Calculated properties

Formula & Case & Functional & Remark & E$_{TS}$ relative to the gas-phase reactant [eV] \\
\hline
HCOOH* → CHOH* + O* on Cp-precovered Ru(0001) (1.9 Cp/nm²) & 1.59 nm² cell & rev-vdW-DF2 & this method missed its lab check on clean surfaces' barriers; any barrier to entering the layer is left out & -0.05 \\
bond cleavage in CH$_{3}$CH(CH$_{3}$)OH* yielding CH$_{3}$C(CH$_{3}$)OH* and H* on the (111) facet of Rh after preadsorption of 1.9 C5H4Et per nm² & 1.57 nm² cell & optB88-vdW//rev-vdW-DF2 & the same calculation in rev-vdW-DF2 missed its lab check on clean surfaces' barriers; any barrier to entering the layer is left out & 0.06 \\
the reaction Mo(C6H6)2* → Mo(C6H6)* + C6H6* on Mo(321) & - & r2SCAN+rVV10//rev-vdW-DF2 & the same calculation in rev-vdW-DF2 missed its lab check; close to its periodic image, so may depend on the cell's size; the barrier may be too low, as DFT didn't follow the whole path; DFT didn't follow the whole path; an earlier saddle may be higher & -5.80 \\
dissociation of adsorbed HCN into adsorbed CH and N on N-precovered Ir(111) (3.9 N atoms per nm²) & 1.03 nm² cell & r2SCAN+rVV10//rev-vdW-DF2 & the same calculation in rev-vdW-DF2 missed its lab check on clean surfaces' barriers; the barrier may be too high, as the path starts above the reactants' lowest state; the layer rearranges into a higher form than its reference, and a lower one may exist; any barrier to entering the layer is left out & 0.07 \\